First-principles data

| Compound | Symmetry | System | Method | Mean transverse strain [%] |
|---|---|---|---|---|
| silicon diselenide | P-3m1, trigonal | [11-20] axis strained uniaxially by -2% | HSE06+D3 | 0.403 |
| FeNi6Ge | P4/mmm, tetragonal | [001] axis strained uniaxially by +0.8% | GGA-PBEsol | -0.288 |
| Y3RhAgPdGa3 | P-6, hexagonal | [11-20] axis strained uniaxially by +1.5% | r²SCAN | -0.587 |
| CoSc2O | R-3m, rhombohedral | [0001] axis strained uniaxially by -1% | r²SCAN | 0.271 |
| Nb3Au2 | I4/mmm | -3% uniaxial strain along [001] | r²SCAN | 1.030 |
| MgLa4Ag2Zn | R-3m, rhombohedral | [0001] axis strained uniaxially by +0.5% | r²SCAN | -0.124 |
| UCoGa5 | P4/mmm, tetragonal | [001] axis strained uniaxially by +1% | r²SCAN | -0.271 |
| defect chalcopyrite mercury gallium selenide | I-4, tetragonal | [001] axis strained uniaxially by +1% | r²SCAN | -0.398 |
| Hf2Zr2N3 | R3m, rhombohedral | [0001] axis strained uniaxially by -1.6% | r²SCAN | 0.424 |
| V3Cr4 | R-3, rhombohedral | [0001] axis strained uniaxially by +1% | r²SCAN | -0.422 |
| TiWAlC | P-6m2, hexagonal | [1-100] axis strained uniaxially by +0.5% | r²SCAN | -0.122 |
| USn | R-3m | +0.8% uniaxial strain along [0001] | GGA-PBEsol | -0.137 |